Computed values

r2SCAN on r2SCAN+rVV10 geometries predicts that a surface Hf atom (bonded to 7 O; 1.5 Å below the adsorbate-free surface's top heavy atom) beside intact adsorbed SF6 on hydroxylated monoclinic HfO2(-111), with 2.3 terminal OH and 2.3 bridging OH per nm² (coverage 0.76 per nm²) has an initial-state Bader charge of Hf (no core hole) of 2.68 e and a Bader charge of Hf with the core hole (hole charge included) of 2.82 e.